Calculated properties

Q: What does transition-state theory on HSE06-D3(BJ)//r2SCAN+rVV10 give for the reaction HfCl4 → HfCl3* + Cl* at a full inhibitor layer of butyl(dimethylamino)dimethylsilane (bound by SiMe2(nBu)(NMe2) + H* → SiC6H15* + C2H7N; 2.5 per nm²), less one molecule per cell, on a-HfO$_{2}$ (6.7 OH/nm²) (1.19 nm² cell, gas at 10 Pa) (remark: not checked against measurements; an unconfirmed saddle; one patch of a glass that a learned potential made; with estimated vibrations)?
A: The log10 of the rate constant of the reaction from the adsorbed state in s⁻¹ (250 °C) is -2.3.

Q: What does r2SCAN+rVV10 give for bis(acetylacetonato)dicarbonylruthenium adsorbed on a full inhibitor layer of bis(dimethylamino)dimethylsilane (bound by SiMe2(NMe2)2 → SiC4H12N* + C2H6N*; 1.1 per nm²) on bare TiN(100) (1.78 nm² cell) (remark: not checked against measurements)?
A: The molecular adsorption energy (negative if bound) is -1.05 eV.